Compound; Symmetry; System; Functional; Remark; Result
a-InGaZnO4 with OH coverage of 6.9 nm⁻²; -; "C atom (in C5H8InO3; bonded to O and 2 C; one of 2 alike) of the adsorbed product of the step O-In(acac)2* + H2O → O-In(OH)(acac)* + Hacac (earlier: In(acac)3 binds at O-H and loses acac as Hacac), coverage 0.86 per nm²"; PBEsol ΔSCF on r2SCAN+rVV10 geometries; "not checked against measurements; one small patch, and a learned potential made the glass; the surface is metastable, as it has a lower form; the product may have lower forms"; core-level C 1s binding-energy shift (relative to C bonded to O and 2 C in gaseous In(acac)3) -0.71 eV
monoclinic hafnium oxide; P21/c, #14; complex formed by a Cu interstitial defect and C replacing O, charge -1, on the O site with 4 Hf at 2.14 to 2.25 Å, atom: C with 1 Cu at 1.92 Å and 4 Hf at 2.13 to 2.22 Å, part of the defect; HSE06 ΔSCF on r2SCAN geometries; such values missed their lab check; C 1s core-level binding energy shift relative to interstitial C in charge state +4 -11.62 eV
hydroxylated α-Al2O3(0001) slab carrying 15.3 bridging OH groups per square nanometer of surface; -; "C atom (in a molecule with no bond to the surface; bonded to 3 C and Hf; one of 2 alike) of intact adsorbed Hf(MeCp)2Me(OMe), coverage 0.73 per nm²"; PBEsol ΔSCF on r2SCAN+rVV10 geometries; not checked against measurements; core-level C 1s binding-energy shift (relative to C bonded to 3 C and Hf in gaseous Hf(MeCp)2Me(OMe)) -0.87 eV
bare Ti(0001) surface; -; "C atom (in C4MoO4; bonded to O and Mo, and to 3 Ti of the surface; one of 3 alike) of reacted Mo(CO)6 (split into C4MoO4 (on Ti), C (on Ti), O (on Ti) and CO (on Ti)), coverage 0.84 per nm²"; PBEsol ΔSCF on r2SCAN+rVV10 geometries; "not checked against measurements; other products may be lower"; C 1s core-level shift (work function of the adsorbate-free surface added) with respect to C bound to O and Mo in gaseous molybdenum hexacarbonyl -4.63 eV
α-cristobalite SiO2(101) surface with 2.4 OSi(CH3)3 and 2.4 OH groups per nm²; -; "C atom (in a molecule with no bond to the surface; bonded to 2 H and 2 C; one of 2 alike) of intact adsorbed 3-hexyne, coverage 0.61 per nm²"; r2SCAN ΔSCF on r2SCAN+rVV10 geometries; "not checked against measurements; one of several forms of this termination; at best metastable, as a reacted form is lower"; "core-level C 1s binding-energy shift (relative to C bonded to 2 H and 2 C in gaseous hexyne) -0.65 eV; initial-state part of the C 1s shift (relative to C bonded to 2 H and 2 C in gaseous hexyne) 0.22 eV; final-state (screening) part of the C 1s shift (relative to C bonded to 2 H and 2 C in gaseous hexyne) -0.87 eV"
SiO2/4H-SiC (polar faces); -; "C atom (bonded to 3 Si at 1.79 Å; 2.2 Å from the defect's centre; 3.9 Å into the 4H-SiC from the interface at the Si face (0001) of 4H-SiC) at a Si vacancy with added 2 H (charge -2; 3.4 Å into the 4H-SiC from the interface at the Si face (0001) of 4H-SiC) in a stack"; PBEsol ΔSCF on HSE06 geometries; "atoms' shifts narrowly missed their lab check; one small model of the interface"; "C 1s core-level shift (CLS) referenced to the same atom in the defect-free cell -2.37 eV; initial-state term of ΔE_B(C 1s) relative to the same atom in the defect-free model -2.23 eV; final-state term of ΔE_B(C 1s) relative to the same atom in the defect-free model -0.14 eV"
4H-silicon carbide; -; complex formed by interstitial C and Ti replacing Si, 4H polytype, charge 0, on the Si site with 4 C at 1.88 to 1.89 Å and the C site with 4 Si at 1.89 Å, atom: C with 3 Si at 1.83 Å and 1 Ti at 2.06 Å, 2.1 Å from the defect; HSE06 ΔSCF on r2SCAN geometries; such values missed their lab check; "C 1s XPS chemical shift vs. the equivalent site in the defect-free crystal -1.04 eV; C 1s core-level binding energy shift relative to the average over C sites in the perfect crystal -1.06 eV"
clean (100) surface of germanium with p(2×2) ordering of buckled dimers; -; "C atom (in C3H8N; bonded to 3 H and N) of the adsorbed product of the step Hf(NEtMe)4 → Hf(NEtMe)3* + NEtMe*, coverage 0.78 per nm²"; PBEsol ΔSCF on r2SCAN+rVV10 geometries; "not checked against measurements; the product may have lower forms"; C 1s binding-energy shift relative to gas-phase Hf(NEtMe)4 (C bonded to 3 H and N), averaged over 4 atoms of this kind -0.70 eV
β-Si3N4(0001) with 6.0 NH2 and 6.0 NH per nm²; -; "C atom (in C6H16HfN2; bonded to 3 H and N; one of 2 alike) of the adsorbed product of the step N-H* + N-Hf(NEtMe)3* → (N)2Hf(NEtMe)2* + HNEtMe (earlier: Hf(NEtMe)4 binds at N-H and loses NEtMe as HNEtMe), coverage 0.67 per nm²"; HSE06 ΔSCF on r2SCAN+rVV10 geometries; "not checked against measurements; the product may have lower forms"; C 1s binding-energy shift relative to gas-phase Hf(NEtMe)4 (C bonded to 3 H and N), averaged over 4 atoms of this kind -1.14 eV
half-monolayer (2×1) phase of O in triply coordinated sites on Mo(110); -; "C atom (in C9H17N2Zr; bonded to H, 2 C and Zr; one of 5 alike) of reacted ZrCp(NMe2)3 (split into C9H17N2Zr (on Mo and O) and C2H6N (on Mo)), coverage 0.89 per nm²"; RPBE ΔSCF on r2SCAN+rVV10 geometries; "not checked against measurements; other products may be lower"; core-level C 1s binding-energy shift (relative to C bonded to H, 2 C and Zr in gaseous ZrCp(NMe2)3, after adding the adsorbate-free surface's work function) 0.03 eV
Si(100)-(2×1), with one Cl on each dimer atom; -; "C atom (in C4H12O4Ti; bonded to 3 H and O; one of 4 alike) of reacted Ti(OMe)4 (turned into C4H12ClO4Ti (with Cl from the slab, on Si)), coverage 0.85 per nm²"; r2SCAN ΔSCF on r2SCAN+rVV10 geometries; "not checked against measurements; other products may be lower"; "core-level C 1s binding-energy shift (relative to C bonded to 3 H and O in gaseous Ti(OMe)4) -0.09 eV; initial-state part of the C 1s shift (relative to C bonded to 3 H and O in gaseous Ti(OMe)4) 1.07 eV; final-state (screening) part of the C 1s shift (relative to C bonded to 3 H and O in gaseous Ti(OMe)4) -1.16 eV"
bare GaAs(110) surface; -; "C atom (bonded to 3 H and Al; one of 2 alike) of intact adsorbed AlMe3, coverage 0.74 per nm²"; PBEsol ΔSCF on r2SCAN+rVV10 geometries; not checked against measurements; ΔBE(C 1s) vs. C bonded to 3 H and Al in AlMe3(g) -1.04 eV
hydroxylated wurtzite ZnO(0001) with a bridging OH density of 5.6 × 10¹⁴ cm⁻²; -; "C atom (in CH3Zn; bonded to 3 H and Zn) of the adsorbed product of the step O-H* + ZnMe2 → O-ZnMe* + CH4, coverage 0.92 per nm²"; PBEsol ΔSCF on r2SCAN+rVV10 geometries; "not checked against measurements; the slab has an unscreened polarization field; the product may have lower forms"; core-level C 1s binding-energy shift (relative to C bonded to 3 H and Zn in gaseous ZnMe2) -2.47 eV
hydroxylated monoclinic ZrO2(-111), with 4.5 bridging OH per nm²; -; "C atom (in C6H18N3Ti; bonded to 3 H and N; one of 6 alike) of the adsorbed product of the step O-H* + Ti(NMe2)4 → O-Ti(NMe2)3* + HNMe2, coverage 0.75 per nm²"; HSE06 ΔSCF on r2SCAN+rVV10 geometries; "not checked against measurements; the product may have lower forms"; C 1s core-level shift vs. C bonded to 3 H and N in gas-phase Ti(NMe2)4, averaged over 8 such atoms -0.84 eV
bare Ir(111); -; C atom (bonded to 3 H and N) of intact adsorbed MeNH2, coverage 0.98 per nm²; r2SCAN ΔSCF on r2SCAN+rVV10 geometries; not checked against measurements; "core-level C 1s binding-energy shift (relative to C bonded to 3 H and N in gaseous MeNH2, after adding the adsorbate-free surface's work function) -0.46 eV; initial-state part of the C 1s shift (relative to C bonded to 3 H and N in gaseous MeNH2, after adding the adsorbate-free surface's work function) 2.05 eV; final-state (screening) part of the C 1s shift (relative to C bonded to 3 H and N in gaseous MeNH2, after adding the adsorbate-free surface's work function) -2.51 eV"
bare Ta(110) surface; -; "C atom (in C2H5; bonded to 3 H and C, and to Ta of the surface) of reacted ZnEt2 (split into C2H5Zn (on Ta) and C2H5 (on Ta)), coverage 0.81 per nm²"; RPBE ΔSCF on r2SCAN+rVV10 geometries; "not checked against measurements; other products may be lower"; C 1s CLS (reference: C bonded to 3 H and C in gas-phase Et2Zn, work function φ of the adsorbate-free surface added) -0.69 eV
bare Al(111) surface; -; "C atom (in C8H13Pt; bonded to H, 2 C and Pt; one of 4 alike) of the adsorbed product of the step Pt(MeCp)Me3 → Pt(MeCp)Me2* + Me*, coverage 0.91 per nm²"; RPBE ΔSCF on r2SCAN+rVV10 geometries; "not checked against measurements; the product may have lower forms"; core-level C 1s binding-energy shift (relative to C bonded to H, 2 C and Pt in gaseous Pt(MeCp)Me3, C-C 1.43 Å, C-Pt 2.33 Å, after adding the adsorbate-free surface's work function) -1.50 eV
bare TiN(100) surface; -; "C atom (in C4H10N; bonded to 3 H and C; one of 3 alike) of the adsorbed product of the step SiH2(NHtBu)2 → SiH2(NHtBu)* + NHtBu*, coverage 0.86 per nm²"; RPBE ΔSCF on r2SCAN+rVV10 geometries; "not checked against measurements; the program warned about the relaxation's electronic state; the product may have lower forms; the hole is probably overscreened in this small cell"; core-level C 1s binding-energy shift (relative to C bonded to 3 H and C in gaseous SiH2(NHtBu)2, after adding the adsorbate-free surface's work function) -1.64 eV
bare NiSi(010), in the setting Pnma, whose b is the shortest axis; -; "C atom (bonded to 2 H, N and C; one of 4 alike) of intact adsorbed Hf(NEtMe)4, coverage 0.44 per nm²"; RPBE ΔSCF on r2SCAN+rVV10 geometries; "not checked against measurements; the thin slab distorts; the surface is metastable, as it has a lower form; the hole is probably overscreened in this small cell; a charge-transfer final state, so the main line may lie higher"; core-level C 1s binding-energy shift (relative to C bonded to 2 H, N and C in gaseous Hf(NEtMe)4, after adding the adsorbate-free surface's work function) 0.19 eV
bare Pt(111) surface; -; "C atom (in CH3; bonded to 3 H, and to Pt of the surface) of the adsorbed product of the step InMe3 → InMe2* + Me*, coverage 0.94 per nm²"; PBEsol ΔSCF on r2SCAN+rVV10 geometries; "not checked against measurements; the program warned about the relaxation's electronic state; the product may have lower forms"; C 1s CLS (ref.: C bonded to 3 H and In in InMe3 gas, WF of adsorbate-free surface added) -0.57 eV
bare AlN(10-10) surface; -; "C atom (in C4F3; bonded to F and C, and to Al of the surface) of reacted hexafluorobutadiene (split into 3 × F (on Al) and C4F3 (on Al and N)), coverage 1.08 per nm²"; HSE06 ΔSCF on r2SCAN+rVV10 geometries; "not checked against measurements; other products may be lower"; C 1s BE shift (reference: C attached to C and 2 F in C4F6 vapor) -5.94 eV
Ru(0001), with a quarter layer of O in hcp hollows (2×2); -; "C atom (bonded to O and Co, and to 3 Ru of the surface; one of 3 alike) of intact adsorbed Co(CO)3(NO), coverage 0.99 per nm²"; PBEsol ΔSCF on r2SCAN+rVV10 geometries; not checked against measurements; C 1s BE shift (adsorbate-free surface WF added, ref. C bound to O and Co in Co(CO)3(NO) gas) -2.94 eV
clean bixbyite Y2O3(111) surface; -; "C atom (in C2H5O; bonded to 3 H and C) of reacted EtOH (split into C2H5O (on Y) and H (on O)), coverage 0.52 per nm²"; HSE06 ΔSCF on r2SCAN+rVV10 geometries; "not checked against measurements; other products may be lower"; ΔBE C 1s (ref. C bonded to 3 H and C in gas-phase EtOH) -0.51 eV
bare Cu2O(111) surface; -; "C atom (in C4H10AlO; bonded to 3 H and C, and to Cu of the surface) of reacted AlMe2(OiPr) (split into C4H10AlO (on Cu and O) and CH3 (on O)), coverage 0.81 per nm²"; r2SCAN ΔSCF on r2SCAN+rVV10 geometries; "not checked against measurements; another termination may be more stable; the surface is metastable, as it has a lower form; includes a rearrangement of the slab; other products may be lower"; "ΔE_B(C 1s) vs. C bonded to 3 H and C in AlMe2(OiPr)(g) 0.04 eV; initial-state part of the C 1s shift (relative to C bonded to 3 H and C in gaseous AlMe2(OiPr)) 2.23 eV; ΔE_FS, final-state contribution to the C 1s BE shift relative to C bonded to 3 H and C in gaseous DMAI -2.19 eV"